Computed values

| crystal | symmetry | case | functional | theoretical band gap Eg [eV] | measured |
|---|---|---|---|---|---|
| AlZnTi₂ | P4/mmm, no. 123 | (1 1 0) face, 5.9 Å thick film | HSE06 | 0.00 | - |
| ordered ScCo₂Mg₀.₅Zn₀.₅ | Amm2, no. 38 | - | HSE06 | 0.00 | - |
| Ca2LaZn2Ga2 | R-3m | - | HSE06 | 0.00 | - |
| germanium monotelluride (GeTe) | R-3m, no. 166 | - | r²SCAN+SOC | 0.00 | GeTe (R3m): optical gap 0.8 eV (crystalline, approximate absorption edge, probably Burstein-shifted above the true gap) |
| In₂NiY | Cmcm, no. 63 | (0 0 1) face, 14.5 Å thick film | HSE06 | 0.00 | - |
| RhRuNbSc | F-43m, no. 216 | (1 1 0) face, 11.2 Å thick film | r²SCAN+D3(BJ)-ATM | 0.00 | - |
| Ir₄Ru | I4/m, no. 87 | (1 1 0) face, 8.5 Å thick film | GGA-PBEsol | 0.00 | - |
| Al₃Tm | Pm-3m, no. 221 | (1 1 1) face, 7.2 Å thick film | GGA-PBEsol | 0.00 | - |
| Ti3Co3RuAl | C2221 | - | GGA-PBEsol | 0.00 | - |
| Ni₃Mg₂P | P6₃/mmc, no. 194 | (10-10) face, 8.5 Å thick film | GGA-PBEsol | 0.00 | - |
| manganese ditelluride (MnTe₂) | P-3m1, no. 164 | free-standing 2D crystal, layer count 2 | HSE06 | 0.00 | - |
| LuSrF₅ | C2/c, no. 15 | - | HSE06 | 9.28 | - |
| Rb2LaOsO6 | Fm-3m | (110) surface, 9.0 Å film | HSE12s | 0.00 | - |
| HfSSe | C2/m, no. 12 | - | mTASK | 1.63 | - |
| SnRu | Pm-3m, no. 221 | (1 1 0) face, 9.0 Å thick film | GGA-PBEsol | 0.00 | - |
| ScLiSi₂O₆ clinopyroxene | C2/c, no. 15 | - | MS-PBEl | 5.66 | - |